Formula & Space group & Theory & Mean σ$_{iso}$(²⁹Si) [ppm] & Range of ²⁹Si NMR shieldings across sites [ppm] \\
\hline
Cu$_{4}$Si$_{5}$S$_{8}$ & I$\bar{4}$m2, #119 & r2SCAN-L & 312 & 140 \\